When gaseous PtCl (name: platinum monochloride) is calculated with ωB97M-V//ωB97X-D3(BJ), the Pt 5d character of the excess-electron orbital in the relaxed anion is 53 %, the Pt 6s character of the excess-electron orbital in the relaxed anion is 43 % and the r_rms of the extra electron's orbital in the relaxed anion is 1.5 Å.
When gaseous PtF4 (name: platinum tetrafluoride) is calculated with ωB97M-V//ωB97X-D3(BJ), the Pt 5d character of the excess-electron orbital in the relaxed anion is 68 %, the F 2p character of the excess-electron orbital in the relaxed anion is 32 % and the r_rms of the extra electron's orbital in the relaxed anion is 1.4 Å.
We ran ωB97M-V//ωB97X-D3(BJ) on gaseous PtHMe3 (name: hydridotrimethylplatinum) and found that its Pt 5d character of the excess-electron orbital in the relaxed anion is 41 %, its C 2p character of the excess-electron orbital in the relaxed anion is 26 %, its H 1s character of the excess-electron orbital in the relaxed anion is 24 %, its added-electron orbital character not attributable to occupied free-atom shells (geometry-optimized anion) is 5 % and its r_rms of the extra electron's orbital in the relaxed anion is 1.8 Å.